Calculated properties

## tetragonal ZrIn₂Ga (I4/mmm)
HSE06 results
C13: 42.55 GPa
C33: 173.1 GPa
C44: 67.42 GPa
Voigt-Reuss-Hill Poisson ratio ν_VRH: 0.216
aggregate compressional wave velocity V_P: 4.787 km s⁻¹
polycrystalline transverse sound velocity: 2.882 km s⁻¹

## Nb2Zn (I4/mmm)
PBEsol results
C13: 115.6 GPa
C33: 266.8 GPa
C44: 73.09 GPa
polarization-averaged intraband plasma energy: 4.009 eV
intraband plasma energy for polarisation parallel to the c axis: 4.844 eV
ρ × λ (directional average): 11.65 10⁻¹⁶ Ω m²